## ScSiSe3 [R-3], +1.5% biaxial strain in the (0001) plane
HSE06+D3 results
theoretical band gap: 2.12 eV